[r2SCAN ΔSCF on r2SCAN+rVV10 geometries] Ru(0001) (clean surface), surface Ru atom (bonded to 9 Ru, and to Cl and Si of the adsorbate; level with the adsorbate-free surface's top heavy atom) beside reacted SiCl4 (split into Cl3Si (on Ru) and Cl (on Ru)), coverage 0.99 per nm² (remark: its lab check passed, but had no case like this; other products may be lower): core-level Ru 3d5/2 binding energy (from the Fermi level, calibrated to one measured line) = 279.76 eV, core-level Ru 3d5/2 binding-energy shift (relative to the substrate's own line) = -0.24 eV, initial-state part of the Ru 3d5/2 shift (relative to the substrate's own line) = -0.20 eV, final-state (screening) part of the Ru 3d5/2 shift (relative to the substrate's own line) = -0.04 eV
[RPBE ΔSCF on r2SCAN+rVV10 geometries] pristine RuAl(110), surface Ru atom (bonded to 6 Al and 4 Ru, and to O of the adsorbate; 0.1 Å above the adsorbate-free surface's top heavy atom) beside intact adsorbed CO2, coverage 1.00 per nm² (remark: its lab check passed, but had no case like this; its calibration, in a metal, may not carry over): core-level Ru 3d5/2 binding energy (from the Fermi level, calibrated to one measured line) = 278.88 eV